Calculations on RuCo4Cu4 (I4/mmm) with PBEsol yield a density of states within about 0.4 eV of the Fermi energy of 1.017 states/eV per atom, a spin polarization near E_F of -44.18 % and a maximum site-projected spin moment of 1.643 μ_B.

Calculations on V4Cr5 (I4/mmm) with PET-OMat-S (machine-learned potential) (remark: without LO-TO splitting) yield a highest optical phonon frequency at Γ of 316 cm⁻¹.

Calculations on the (001) surface of VCr3 (Cmcm) (4.0 Å film) with PBEsol yield a specific surface energy of 3.4 J m⁻².

With HSE06, we obtain for the (11-20) surface of Cr4AlGeC2 (P-6m2) (4.3 Å film) a computed band gap of 0.0 eV.

Calculations on silicon at the aluminum position (site 1 of 2) in GaAl₅P₆ (P31m) (sublattice concentration 1/15) with HSE06 yield a computed largest E_g near the Fermi energy of 2.232 eV and a computed gap between the highest occupied and lowest unoccupied levels of 0.000 eV.

With PBEsol, we obtain for NiAu₄Zn₃ (P4/mmm) a density of states within about 0.2 eV of the Fermi energy of 0.376 states/eV per atom, an elastic tensor component C11 of 148.9 GPa, an elastic tensor component C12 of 160.8 GPa, an elastic tensor component C13 of 151.9 GPa, an elastic tensor component C33 of 161.9 GPa and an elastic tensor component C44 of 62.23 GPa.

With LDA, we obtain for chromium at the iron position in NaFeH₃ (P6₃/mmc) (sublattice concentration 1/6) a density of states within about 0.4 eV of the Fermi energy of 0.344 states/eV per atom, a spin polarization near E_F of -59.07 %, a net μ_spin per cell of 10.19 μ_B and a maximum site-projected spin moment of 2.708 μ_B.

With PBEsol, we obtain for BaNiGe (Cmce) (remark: without LO-TO splitting) a highest optical phonon frequency at Γ of 338 cm⁻¹.

Calculations on HfTaSe₂Te₂ (Cm) with optB86b-vdW (remark: doubtful: it includes the strain energy of another functional's geometry) yield an enthalpy of formation of -0.8 eV/atom.

With SCAN, we obtain for CsKTe (P4/nmm) a computed band gap of 2.4 eV.

With PBEsol, we obtain for neutral antisite magnesium on the indium sublattice (4-fold site) in MgSnIn₄Se₈ (R3m) (28-atom cell, μ_i = μ_i(pure element)) a formation energy of -1.6 eV.

Calculations on Ti₂Ta₂Nb₂C₃(001) surface (C2/m) (slab thickness = 14.5 Å) with r2SCAN (remark: doubtful: it includes the strain energy of another functional's geometry) yield a specific surface energy of 2.6 J m⁻².

Calculations on gold at the silver position (next to 10 Ag and 2 As) in Ag₈As (I4/mmm) (sublattice concentration 1/24) with WC yield a density of states within about 0.4 eV of the Fermi energy of 0.303 states/eV per atom.

With HSE06, we obtain for neutral interstitial gadolinium in CsGdS₂ (R3̄m) (28-atom simulation cell) a computed largest E_g near the Fermi energy of 2.337 eV, a computed gap between the highest occupied and lowest unoccupied levels of 0.211 eV, a net μ_spin per cell of 59 μ_B and a maximum site-projected spin moment of 7.550 μ_B.

Calculations on Sr substituting for Cs in Cs2ThBr5I (I4mm) (1 in 8) with PBEsol yield a net μ_spin per cell of 1 μ_B and a maximum site-projected spin moment of 0.193 μ_B.

Calculations on K₄AgCl₅ (I4) with PBEsol+D3 (remark: doubtful) yield an orientationally averaged effective hole mass (harmonic average) of 2.181 mₑ.

With MACE-MPA-0 (machine-learned potential), we obtain for Ni₅GaAs (P4/mmm) an atomic volume of 12 Å³/atom.

Calculations on Se substituting for As (site 2 of 3) in In3As2Sb (Pmm2) (12.5% Se) with SOGGA yield a computed gap between the highest occupied and lowest unoccupied levels of 0.000 eV.

With PET-MAD-S 1.6 (machine-learned potential), we obtain for Sr₂Pd₂In₃(001) surface (C2/m) (slab thickness = 20.9 Å) a specific surface energy of 0.9 J m⁻².

With HSE12, we obtain for a sheet of Hf3PtS8 (P2/m) (2 layers) an electron effective mass of 0.52 mₑ.

With r2SCAN+D3(BJ)-ATM, we obtain for a neutral vacancy on the oxygen sublattice (site 7 of 8) in ζ-vanadia (C2/m) (supercell of 42 atoms, under oxygen-rich conditions) a formation energy of 2.0 eV.

With SevenNet-0 (machine-learned potential), we obtain for SrCaPt6Ga4 (P6/mmm) an atomic volume of 19 Å³/atom.

With PET-MAD-S 1.6 (machine-learned potential), we obtain for Mo₂Zn (P3̄m1) an enthalpy of formation of 0.0 eV/atom.

Calculations on a neutral vacancy on the antimony sublattice in CaSb (P6₃/mmc) (supercell of 32 atoms, under antimony-rich conditions) with PET-OMat-S+D3(BJ) (machine-learned potential) yield a formation energy of 1.1 eV.